DFT results

## Ba2BiCl (space group R-3m)
DFT-HSE06 results
calculated minimum direct band gap: 1.43 eV

## vacancy-ordered double perovskite Rb2TiCl6 (space group Fm-3m, no. 225)
DFT-HSE06 results
calculated minimum direct band gap: 3.48 eV